Formula; Space group; Theory; Result
B2 IrAl; -; DFT (PBEsol); "isotropic Poisson ratio (VRH) 0.321; polycrystalline longitudinal sound velocity 5.293 km s⁻¹; polycrystalline transverse sound velocity 2.717 km s⁻¹; Debye temperature from elastic constants 381.8 K"
CoIr2Pd2 intermetallic; I4/mmm, #139; optPBE-vdW; "density of states within about 0.2 eV of the Fermi energy 1.552 states/eV per atom; spin polarisation near the Fermi level -6.94 %; largest atomic spin magnetic moment 0.879 μ_B"